According to harmonic transition-state theory on RPBE//rev-vdW-DF2, the reaction MoF6* + Si* → MoF5* + SiF* on Mo(321) (remark: only an estimate, as no saddle converged; a reactant or product has no intact minimum) has a log10 kb (s⁻¹ per site, unit coverages) at 300 °C of -14.4.
At the harmonic transition-state theory on RPBE//rev-vdW-DF2 level, MoO2Br2* dissociation into MoO2Br* and Br* on the Si-terminated (112) surface of tetragonal MoSi2 with 12.1 preadsorbed O atoms per nm² (supercell area of 1.24 nm²) (remark: the surface itself rearranges; the layer has a lower arrangement that the search missed; the layer rearranges into a higher form than its reference, and a lower one may exist; may include a further rebuilding of the surface) shows a log10 kb (s⁻¹ per site, unit coverages) at 300 °C of -10.1.